Computed values

PbHfS₃ (#62)
functional: r2SCAN+rVV10
effective mass of electrons: 0.72 mₑ

CuScO3 (P63/mmc)
functional: r2SCAN+rVV10
asymmetry parameter of the electric field gradient at the scandium site: 0.00
absolute value of CQ for ⁴⁵Sc: 26.38 MHz

BaMg₃In₂ (#191)
functional: r²SCAN
spectral width of the hyperbolic region: 0.00 eV
C*: 4
lightness L*: 83
red–green coordinate a*: 4
CIELAB b*: -1
smallest eigenvalue of the plasma frequency tensor: 4.28 eV

V₃Tc₂ (#123)
functional: LDA
TD-DFT optical penetration depth δp at λ = 30.4 nm: 13.9 nm
TD-DFT optical penetration depth δp at λ = 58.4 nm: 5.8 nm
R(30.4 nm) from TDDFT: 1.03 %
R(58.4 nm) from TDDFT: 28.3 %